First-principles data

Bi₂Ag₂O₂SSe (P4mm, #99), P-on-Se substitution (P_{Se}), site fraction 1/4 by r2SCAN+D3(BJ) → energy of substitution 1.9 eV
GaMnGe (P4/nmm, #129), Re-on-Ga substitution (Re_{Ga}), site fraction 1/8 by GGA-PBEsol → energy of substitution 0.9 eV
SrBiO3 (C2/c), Sn substituting for Bi (site 2 of 2), 1 in 8 by SCAN (remark: doubtful: it includes the strain energy of another functional's geometry) → energy of substitution -1.9 eV
Ti3Co2Pd2As4 (Pm), Pt substituting for Pd (10-fold site), 1 in 6 by GGA-PBEsol → energy of substitution 0.1 eV
Nb₅Ti (C2/m, #12), W-on-Ti substitution (W_{Ti}), site fraction 1/4 by DFT-LDA (remark: doubtful: it includes the strain energy of another functional's geometry) → energy of substitution -0.2 eV
GaZn₂AgSe₄ (I4̄2m, #121), Cl-on-Se substitution (Cl_{Se}), site fraction 1/16 by GGA-PBEsol → energy of substitution 0.8 eV
BaIr2Sn2 (Cmme), Ge substituting for Sn (4-fold site), 1 in 12 by AM05 (remark: doubtful: it includes the strain energy of another functional's geometry) → energy of substitution 0.0 eV
Ga₂Ti₆P (P6̄2m, #189), Zr-on-Ti substitution (Zr_{Ti}) (12-fold site), site fraction 1/18 by GGA-PBEsol → energy of substitution 0.5 eV
AlIn₅N₃As₃ (Cm, #8), Si-on-As substitution (Si_{As}) (site 2 of 3), site fraction 1/9 by HSE → energy of substitution 1.8 eV
Pd₄SrSi (Pmma, #51), Y-on-Sr substitution (Y_{Sr}), site fraction 1/4 by GGA-PBEsol → energy of substitution -1.0 eV
Y₅Ge₃ (P6₃/mcm, #193), Sb-on-Ge substitution (Sb_{Ge}), site fraction 1/12 by vdW-DF-cx (remark: doubtful: it includes the strain energy of another functional's geometry) → energy of substitution -0.3 eV
Al₁₂Nb₃Ta (P2/m, #10), Ge-on-Al substitution (Ge_{Al}) (site 1 of 6), site fraction 1/24 by r2SCAN+D3(BJ) → energy of substitution 0.7 eV
NiPtCa₂N (P4/mmm, #123), Pb-on-Pt substitution (Pb_{Pt}), site fraction 1/6 by HSE → energy of substitution 1.4 eV
Al₂AuBaGe (I4mm, #107), Si-on-Ge substitution (Si_{Ge}), site fraction 1/5 by HSE → energy of substitution 0.3 eV
Sr5Bi2O2 (P4/mmm), Ca substituting for Sr (14-fold site), 1 in 20 by r²SCAN → energy of substitution -0.2 eV
InGa2AsSb2 (P3m1), Si substituting for Ga (site 2 of 4), 1 in 12 by MS1 (remark: doubtful: it includes the strain energy of another functional's geometry) → energy of substitution 1.3 eV